Simulation summary

r²SCAN+D4 run on silver telluride AgTe [P-3m1], (11-21) facet (remark: perhaps lowered by a distortion) finished: E_surf = 0.16 J/m²
r²SCAN run on Ni3Ge2 [P-6m2] finished: mass density = 8.37 g/cm^3, cohesive energy = 4.57 eV per atom, N(EF) = 0.434 per eV per atom
r²SCAN run on magnesium orthotitanate [Pnma] finished: mass density = 3.41 g/cm^3, energy above the convex hull of competing phases = 68 meV per atom, cohesive energy = 5.88 eV per atom; vs observed: Mg2TiO4 (Fd-3m): density = 3.52 g/cm³ (single crystal, synthetic octahedral crystals, specific gravity)
r²SCAN+rVV10 run on RaBa(O2)2 [P4/nmm] finished: computed band gap Eg = 2.73 eV
r²SCAN+rVV10 run on Th3Tl5 intermetallic [Cmcm], (111) facet, same orientation, cut at a different position finished: vacuum work function = 3.45 eV
r²SCANh run on Ag2CdSnTe2Se2 [Fmm2] finished: cell volume per atom = 30.8 Å^3/atom
RPBE run on titanium tantalum carbide Ti5TaC6 [C2/m] finished: nitrogen adsorption energy calculated with the RPBE functional = 0.25 eV
r²SCAN run on LiFe2Ir4Ga [Pmm2] finished: net magnetic moment μ = 0.00 Bohr magnetons per atom
r²SCAN run on rhodium osmium telluride RhOs3Te8 [R-3] finished: mass density = 10.47 g/cm^3, energy above the convex hull of competing phases = 23 meV per atom, cohesive energy = 4.20 eV per atom, N(EF) = 0.31 per eV per atom
HSE06 run on Si2O3Cl2 [R-3] finished: computed band gap Eg = 7.32 eV
r²SCAN run on Zn2ScTi2TaO10 [Pbcm] finished: mass density = 5.27 g/cm^3, energy above the convex hull of competing phases = 42 meV per atom, cohesive energy = 6.22 eV per atom
DD-RSH-CAM run on sodium beryllium oxide Na2Be5O6 [P-4m2] finished: computed band gap Eg = 7.92 eV
r²SCAN run on KHf2SbS6 [P-31m] finished: computed smallest direct band-gap energy Eg,dir = 2.33 eV
HSE06 run on In3Se3S [P-3m1] finished: computed smallest direct band-gap energy Eg,dir = 0.78 eV, computed electronic band gap Eg with SOC included = 0.61 eV
HSE06 run on chromium vanadium molybdenum oxide CrV4MoO9 [P-3] finished: maximum local magnetic moment = 2.37 μB, net magnetization = 0.00 T, energy gain of the FM state over the most stable alternative spin configuration = -87 meV per magnetic atom
r²SCAN run on Zr3Se [P42/n] finished: enthalpy of formation = -0.79 eV per atom
r²SCAN run on iridium oxide Ir3O8 [R-3] finished: net magnetic moment μ = 0.00 Bohr magnetons per atom
r²SCAN run on Ni9Pt intermetallic [P4/m] finished: cell volume per atom = 11.1 Å^3/atom
r²SCAN run on Be2GeSiN4 [Pc], (010) facet finished: ionization potential (IP) = 5.70 eV
HSE06 run on KSnOF3 [Pnma] finished: enthalpy of formation = -2.49 eV per atom
r²SCAN+rVV10 run on K2Zn(N3)N [P4/mmm] finished: cell volume per atom = 19.4 Å^3/atom
the study of adsorption in HSE06+D4 (starting from r²SCAN+rVV10's structures) run on MgHgSe2 [Pmn21], (010) surface finished: O adsorption energy (HSE06+D4) = 1.85 eV, S adsorption energy (HSE06+D4) = 0.77 eV, difference in adsorption energies ΔE_ads(O) − ΔE_ads(S) from D4-corrected HSE06 = 1.08 eV
PBEsol run on bixbyite-type alumina finished: net magnetic moment μ = 0.00 Bohr magnetons per atom
r²SCAN run on Ni3Cu intermetallic [I4/mmm] finished: maximum local magnetic moment = 0.76 μB, net magnetization = 0.53 T, absolute spin polarisation at the Fermi level = 63 %, energy gain of the FM state over the most stable alternative spin configuration = 56 meV per magnetic atom
r²SCAN+rVV10 run on FeNiGa6 intermetallic [Pmn2_1] finished: enthalpy of formation = -0.15 eV per atom
r²SCAN+rVV10 run on Na7O3(OH) [P4/nmm] finished: enthalpy of formation = -1.38 eV per atom
r²SCAN run on Zr4W3Mo3Si2 [P-6m2] finished: mass density = 9.94 g/cm^3, energy above the convex hull of competing phases = 116 meV per atom, cohesive energy = 6.41 eV per atom, N(EF) = 0.70 per eV per atom
r²SCAN run on tantalum gold nitride Ta8Au4N3 [P2/m] finished: mass density = 16.61 g/cm^3, energy above the convex hull of competing phases = 66 meV per atom, cohesive energy = 6.66 eV per atom, N(EF) = 0.46 per eV per atom
r²SCAN+rVV10 run on In32GeBi30Te [P4mm] finished: computed band gap Eg = 0.00 eV
r²SCAN run on NbO2 [P21/c] finished: enthalpy of formation = -2.74 eV per atom; vs observed: NbO2 (I): formation enthalpy = -794.96 kJ/mol (single crystal, 298.15 K, oxygen bomb calorimetry)
r²SCAN run on Sc2Co3Ga intermetallic [P6_3/mmc] finished: cell volume per atom = 14.5 Å^3/atom
r²SCAN run on lead bismuth iridium oxide Pb2BiIr3O11 [Pn-3] finished: net magnetic moment μ = 0.00 Bohr magnetons per atom